DFT results

| Compound | Space group | Functional | Result |
|---|---|---|---|
| triclinic VP₂O₇ | P-1 | r²SCAN+U | n-type DOS effective mass 6.8 m0; N_C (300 K) 4.5e+20 per cm³; energy offset of the next same-spin conduction band 0.00 eV; energy separation to the opposite-spin conduction band minimum 0.83 eV; hole effective mass m_h* 8.2 m0; effective hole mass for density of states calculations 6.6 m0 |
| monoclinic Cr₃NiN | P2₁/m | r2SCAN | chromium 3d occupation number per atom 4.9; chromium 3d band centre (filled states only, Fermi level at zero) -2.23 eV; nickel 3d occupation number per atom 8.8; nickel 3d band centre (filled states only, Fermi level at zero) -2.18 eV; nitrogen 2p occupation number per atom 4.2; nitrogen 2p band centre (filled states only, Fermi level at zero) -5.63 eV |